short-circuited TaC(111)/ZrO<sub>2</sub>(001)/TaC(111) capacitor with a polar Pca2_1 film and Ta-terminated electrodes, thickness 8 cation planes, NaCl-type TaC strained to the film, abrupt single-domain model, cubic fluorite as the polarization reference, plane index starting at the interface that P points away from by r2SCAN+rVV10 (remark: not checked against measurements) -> out-of-plane polar off-centering of cations relative to anions in cation plane 2 0.30 Å, out-of-plane polar off-centering of cations relative to anions in cation plane 3 0.32 Å, out-of-plane polar off-centering of cations relative to anions in cation plane 4 0.32 Å, out-of-plane polar off-centering of cations relative to anions in cation plane 5 0.33 Å, out-of-plane polar off-centering of cations relative to anions in cation plane 6 0.33 Å, out-of-plane polar off-centering of cations relative to anions in cation plane 7 0.33 Å
shorted MFM stack of VN(110)/o-Hf<sub>0.5</sub>Zr<sub>0.5</sub>O<sub>2</sub>(001) (Pca21)/VN(110), 8 cation planes thick, ordered alloy, rock-salt VN strained to fit the film, single domain, polarization counted from cubic fluorite, planes counted from the interface that the polarization points away from by r2SCAN+rVV10 (remark: not checked against measurements; the electrode is strained by up to 6.4%; an electrode reconstructed; an interface reacted) -> out-of-plane polar off-centering of cations relative to anions in cation plane 2 0.26 Å, out-of-plane polar off-centering of cations relative to anions in cation plane 3 0.28 Å, out-of-plane polar off-centering of cations relative to anions in cation plane 4 0.28 Å, out-of-plane polar off-centering of cations relative to anions in cation plane 5 0.28 Å, out-of-plane polar off-centering of cations relative to anions in cation plane 6 0.28 Å, out-of-plane polar off-centering of cations relative to anions in cation plane 7 0.28 Å
a shorted capacitor of polar (Pca21) Hf0.5Zr0.5O2 (001) between IrAl(110) electrodes, 8 cation planes thick, ordered alloy, CsCl-type IrAl strained to fit the film, abrupt single-domain model, polarization counted from cubic fluorite, polarized from bottom to top, with one O moved from the film's outermost layer into the electrode at the bottom interface, one per 79 Å², neutral cell, planes counted from the interface that the polarization points away from by r2SCAN+rVV10 (remark: not checked against measurements) -> out-of-plane polar off-centering of cations relative to anions in cation plane 2 0.30 Å, out-of-plane polar off-centering of cations relative to anions in cation plane 3 0.31 Å, out-of-plane polar off-centering of cations relative to anions in cation plane 4 0.31 Å, out-of-plane polar off-centering of cations relative to anions in cation plane 5 0.32 Å, out-of-plane polar off-centering of cations relative to anions in cation plane 6 0.32 Å, out-of-plane polar off-centering of cations relative to anions in cation plane 7 0.33 Å
a shorted capacitor of polar (Pca21) ZrO2 (001) between Mo(110) electrodes, 8 cation planes thick, bcc Mo strained to fit the film, abrupt single-domain model, polarization counted from cubic fluorite, planes counted from the interface that the polarization points away from by r2SCAN+rVV10 (remark: not checked against measurements) -> out-of-plane polar off-centering of cations relative to anions in cation plane 2 0.27 Å, out-of-plane polar off-centering of cations relative to anions in cation plane 3 0.28 Å, out-of-plane polar off-centering of cations relative to anions in cation plane 4 0.29 Å, out-of-plane polar off-centering of cations relative to anions in cation plane 5 0.29 Å, out-of-plane polar off-centering of cations relative to anions in cation plane 6 0.29 Å, out-of-plane polar off-centering of cations relative to anions in cation plane 7 0.29 Å